First-principles data

B2GP-PLYP-D3(BJ)//ωB97X-D3(BJ) predicts that the gas-phase dissociative ionization e⁻ + SeMePh → SePh⁺ + CH3 + 2 e⁻ (remark: not checked against measurements) has a thermochemical threshold at 0 K of 10.67 eV. r2SCAN with semicore states predicts that an O atom (bonded to 4 In at 2.08 to 2.19 Å) in amorphous In-Zn-O with In:Zn = 2:1 (quenched sample no. 8, free of defects) (remark: such values missed their lab check; a learned potential made the glass) has a C_Q (e²qQ/h) of ¹⁷O of -2.34 MHz. r2SCAN + Kubo-Greenwood on PBEsol geometries gives F randomly substituted for Ru in RuAl intermetallic in Pm-3m (concentration 12% on the ruthenium sublattice, 6.1 per 100 sites overall, frozen ions, orientationally averaged) (remark: many defects may have changed form on relaxing; not fully relaxed) a residual (zero-temperature) resistivity of 81.7 μΩ·cm and a ρ_res/c (c = defect concentration) of 13 μΩ cm per % of sites. DFT-PBEsol predicts that a single hafnium adatom at an A-type step, with its square microfacet, on Ru(0001) (remark: the same calculation in r2SCAN+rVV10 missed its lab check on metal adatoms) has a step-foot adsorption energy, E_ads = E(slab+atom) − E(slab) − E(atom) of -8.824 eV.